DFT results

With HSE06 (relaxed in HSE06), we obtain for interstitial H in amorphous Sn-Zn oxide (Sn:Zn = 1:1) (155-atom sample no. 1) (remark: a learned potential made the glass; the activation energy is too high, to judge by measurements on In-Ga-Zn oxides) a percolation barrier for migration, referenced to the deepest site, charge +1 of 1.49 eV.
With HISS, we obtain for interstitial H in amorphous In-Si-O with an In/Si atomic ratio of 5/1 (sample-averaged value) (remark: a learned potential made the glass; the activation energy is too high, to judge by measurements on In-Ga-Zn oxides) a percolation barrier for migration, referenced to the deepest site, charge +1 of 1.50 eV.
Calculations on interstitial H in amorphous In-Sn-O with an In/Sn atomic ratio of 9/1 (sample #2, 153 atoms) with HSE06 (relaxed in HSE06) (remark: a learned potential made the glass; the activation energy is too high, to judge by measurements on In-Ga-Zn oxides) yield a percolation barrier for migration, referenced to the deepest site, charge +1 of 1.10 eV.